Calculated properties

## excess argon atom in a-Ta4N5, in one cell, at the most stable site, with nearby atoms Ta 2.64, N 2.76, Ta 2.95, N 2.96, N 3.03, N 3.03, Ta 3.23, Ta 3.37 Å away
r²SCAN results
remark: a most stable site has a host atom moved to another place, and a lower one may have been missed; a learned potential made the glass
wavenumber of the lowest of three localised argon modes in a rigid host: 137 cm^-1
Ar vibrational frequency (host atoms fixed, middle of three modes): 170 cm^-1
vibration frequency of the stiffest of the three argon modes in a static host: 244 cm^-1